CeTi<sub>2</sub>O<sub>6</sub> (C2/c, #15); r2SCAN+rVV10; shear modulus: 66 GPa; Young's modulus: 173 GPa
Pb(OH)Cl (lead hydroxide chloride) (C2/m, #12); an optimally tuned hybrid with spin-orbit coupling; computed band gap: 4.37 eV
Sr7W4O19 (C2/m); r2SCANh; magnetic moment: 0.00 μB per atom
chalcopyrite MgSnAs2 (I-42d); r2SCANh; magnetic moment: 0.00 μB per atom
CsMgVF<sub>6</sub> (Imma, #74); r2SCAN+U; shear modulus: 35 GPa; Young's modulus: 88 GPa
Mn<sub>6</sub>Fe<sub>7</sub> (I4/mmm, #139); r2SCAN; ratio of the second-greatest to the greatest of the three principal plasma energies: 1; share of sunlight that a flat surface absorbs: 38 %; transmittance of daylight through a film 10 nm thick: 19 %; plasmonic quality −ε1/ε2 at 633 nm: 0.11; reflectance at 633 nm: 59 %; contrast of the reflectance between polarisations at 633 nm: 0 points
Na<sub>6</sub>Ag<sub>7</sub> (R-3m, #166); r2SCAN+rVV10; bulk modulus: 39 GPa
Cu2AsS3 (Cmc21), (110) surface; r2SCAN; work function: 5.58 eV